Calculated properties

Task: estimate the TASK result for the point defect Pb_Sc in Sc2C3N6 [R-3c] (site fraction 1/8).
Answer: M_tot per cell 1 μ_B and largest single-site spin moment (m_max) 0.189 μ_B

Q: What does SevenNet-0 (machine-learned potential) give for the point defect O_i (q = 0) in Nb4Pt5Ge5 [P1] (28-atom host supercell, chemical potentials taken from the elemental phases)?
A: The defect formation enthalpy ΔH_f is -1.66 eV.

Task: estimate the DFT (r2SCAN) result for the point defect Tl_Cd (site 2 of 4) in Cd4S3Te [Pm] (site fraction 1/16).
Answer: theoretical largest eigenvalue gap in the neighborhood of the Fermi level 0.716 eV and theoretical HOMO-LUMO gap 0.000 eV

Q: What does PET-OMat-S (machine-learned potential) give for Y6CuSe3S2 [C2/m]?
A: The bulk modulus B_0 is 71 GPa.

Task: estimate the DFT (LDA) result for the point defect Va_U (q = 0) in USeTe [Pnma] (24 atoms per supercell).
Answer: D(E) averaged from about 0.4 eV below to about 0.4 eV above E_F 1.958 states/eV per atom, degree of spin polarisation around E_F 82.11 %, M_tot per cell 10.54 μ_B and largest single-site spin moment (m_max) 1.585 μ_B

Task: estimate the DFT (r2SCAN) result for the point defect Va_Cs (q = 0) in Cs2PtH4 [P42/mnm] (28 atoms per supercell).
Answer: M_tot per cell 0.999 μ_B and largest single-site spin moment (m_max) 0.213 μ_B

Q: What does hybrid DFT (HSE06) give for Zr4WGe3 [I4/mcm]?
A: The volume per atom is 18.3 A^3/atom.

Task: estimate the DFT-PBEsol result for the point defect Va_O (q = 0) in YCu6O8 [Fm-3m] (60-atom host supercell, chemical potentials taken from the elemental phases).
Answer: defect formation enthalpy ΔH_f 2.23 eV

Task: estimate the DFT-PBEsol result for the point defect Cu_Si (q = 0) (next to 4 Cu and 4 Zr) in ZrNbCu2Si4 [P4mm] (32-atom host supercell, chemical potentials taken from the elemental phases).
Answer: defect formation enthalpy ΔH_f 2.04 eV

Q: What does DFT (r2SCAN) give for HgGa2Se2Te2 [C2]?
A: The theoretical largest eigenvalue gap in the neighborhood of the Fermi level is 1.051 eV and the theoretical HOMO-LUMO gap is 1.051 eV.

Task: estimate the vdW-DF-cx result for the point defect B_C in LiCO2 [P21/c] (site fraction 1/8).
Answer: M_tot per cell 1 μ_B and largest single-site spin moment (m_max) 0.190 μ_B

Q: What does DFT (r2SCAN) give for Y5GaAl4 (110) [P4/mmm] (10.1 Å thick layer)?
A: The work function Φ is 3.30 eV.

Q: What does TASK give for a sheet of Sn2PtS6 [R-3] (2 layers)?
A: The theoretical direct band gap is 2.485 eV.

Q: What does rev-vdW-DF2 give for the point defect I_Se (site 2 of 4) in NbW3Se8 [Pmm2] (site fraction 1/16)?
A: The ΔE_sub is 0.96 eV.

Task: estimate the BEEF-vdW result for Ti2ZnAl3 [P63/mmc].
Answer: D(E) averaged from about 0.4 eV below to about 0.4 eV above E_F 0.677 states/eV per atom

Task: estimate the DFT-PBEsol result for the point defect W_Co in TiCo [Pm-3m] (site fraction 1/16).
Answer: D(E) averaged from about 0.4 eV below to about 0.4 eV above E_F 1.041 states/eV per atom, degree of spin polarisation around E_F 13.98 % and largest single-site spin moment (m_max) 0.822 μ_B

Q: What does DFT (LDA) give for ScNi6P4 [P-6m2]?
A: The D(E) averaged from about 0.4 eV below to about 0.4 eV above E_F is 0.524 states/eV per atom.

Task: estimate the r²SCAN-L result for the point defect Ir_Ru (q = 0) in TiRuIrSn [I-4m2] (32-atom host supercell, chemical potentials taken from the elemental phases) (remark: doubtful: it includes the strain energy of another functional's geometry).
Answer: defect formation enthalpy ΔH_f -0.16 eV

Task: estimate the BEEF-vdW result for the point defect Ga_B in Fe2B [I4/mcm] (doped with 12.5% gallium).
Answer: D(E) averaged from about 0.4 eV below to about 0.4 eV above E_F 0.739 states/eV per atom, degree of spin polarisation around E_F -30.69 %, M_tot per cell 32.7 μ_B and largest single-site spin moment (m_max) 2.150 μ_B

Task: estimate the r²SCAN+rVV10 result for a 2D sheet of V2MnBr6 [C2/m] (1 ML) (remark: not the ground state; doubtful).
Answer: directional harmonic mean hole mass ⟨1/m_h*⟩⁻¹ 4.706 m0

Q: What does hybrid DFT (HSE06) give for Ag8Cu (001) [P-1] (12.2 Å thick layer)?
A: The theoretical bandgap energy is 0.00 eV.

Q: What does DFT-PBEsol give for Se substituting for Mg in MgGeP2 [I-42d] (1 in 8)?
A: The theoretical largest eigenvalue gap in the neighborhood of the Fermi level is 1.006 eV and the theoretical HOMO-LUMO gap is 1.006 eV.
Measurements on undoped MgGeP2 (sphalerite, F-43m) find a band gap of 2.0 eV.

Task: estimate the SCAN+rVV10 result for a sheet of Hf2ZrS4Te2 [C2/m] (2 layers).
Answer: theoretical bandgap energy 0.17 eV

Q: What does v2-sregTM give for the point defect Pb_Ta (next to 5 As, 3 P and 3 Ta) in Ta3MoAs4P4 [Cm] (site fraction 1/9)?
A: The D(E) averaged from about 0.4 eV below to about 0.4 eV above E_F is 0.353 states/eV per atom.

Q: What does DFT-PBEsol give for Cs4Tl2Rh2BrCl11 [Pm] (close pair)?
A: The theoretical largest eigenvalue gap in the neighborhood of the Fermi level is 1.316 eV and the theoretical HOMO-LUMO gap is 1.316 eV.

Task: estimate the HSE06+D3(BJ) result for SnTeS [P42mc].
Answer: D(E) averaged from about 0.4 eV below to about 0.4 eV above E_F 0.104 states/eV per atom and ΔE_mix vs. P42/nmc SnS2 and P42/nmc SnTe2 67.08 meV per atom

Task: estimate the hybrid DFT (HSE06) result for the (11-20) surface of KLaS2 [R-3m] (10.6 Å film).
Answer: mean nearest-neighbour distance 2.894 Å, slab thickness d between the centres of the outermost atoms 8.562 Å and shortest interatomic distance d_min 2.752 Å

Task: estimate the DFT (r2SCAN) result for the point defect Bi_Te in Cu2CdGeSe3Te [Cm] (site fraction 1/4).
Answer: length of lattice vector a 8.369 Å, cell length b 8.263 Å, c-axis lattice parameter 7.015 Å, average distance from the impurity site to the 4 nearest atoms 2.710 Å and lattice volume change on a per-atom basis 0.545 %

Task: estimate the PBEsol+D3(BJ) result for the (110) surface of CdGeN2 [I-42d] (5.2 Å film).
Answer: E_vac − E_CBM 4.43 eV

Task: estimate the r²SCAN+rVV10 result for W substituting for Co in Co3Si [P63/mmc] (1 in 18).
Answer: D(E) averaged from about 0.4 eV below to about 0.4 eV above E_F 0.985 states/eV per atom

Q: What does DFT-PBEsol give for ScCuOS [P4/nmm]?
A: The formation energy per atom is -1.96 eV/atom.

Task: estimate the DFT (r2SCAN) result for Ga3Al2NP4 (010) [Cm] (3.7 Å thick layer).
Answer: surface formation energy 0.67 J/m2